Calculated properties

* hydroxylated α-Al2O3(0001) slab carrying 15.3 bridging OH groups per square nanometer of surface, surface Al atom (bonded to 5 O; 1.3 Å below the adsorbate-free surface's top heavy atom) beside intact adsorbed SnBr4, adsorbed at a surface density of 0.73 × 10¹⁴ per cm²: PBEsol ΔSCF on r²SCAN+rVV10 geometries (remark: its lab check passed, but had no case like this; its calibration, in a metal, may not carry over; a bond of the surface opens) core-level Al 2p3/2 binding energy (from the vacuum level of the adsorbate-free surface, calibrated to one measured line) 77.76 eV